crystal, system, functional, remark, result
"initially bare Al(100), after adsorbing 6.3 Cl per nm²", "reaction HCl(g) → Cl(surface) + 1/2 H2(g), 1.27 nm² cell", rev-vdW-DF2//r2SCAN+rVV10, "r2SCAN+rVV10 missed its lab check; a rebuilt layer, which a real surface needn't reach", ΔEr averaged over coverage from 0 to this value -1.38 eV
"Si(110), with one H on each top Si atom, after adsorbing 2.4 HF per nm²", "reaction HF(g) → HF(surface, split or whole), 1.25 nm² cell", r2SCAN+rVV10, "this method missed its lab check on metals; a rebuilt layer, which a real surface needn't reach", ΔEr averaged over coverage from 0 to this value -1.04 eV; average reaction energy from 1.6 per nm² to this coverage -1.12 eV
I/Cu(111) with 6.1 I atoms nm⁻² adsorbed on the originally clean surface, "reaction 1/2 I2(g) → I(surface), surface unit cell of 0.66 nm²", RPBE//r2SCAN+rVV10, r2SCAN+rVV10 missed its lab check, ΔEr averaged over coverage from 0 to this value -1.11 eV; average reaction energy from 4.6 per nm² to this coverage -1.00 eV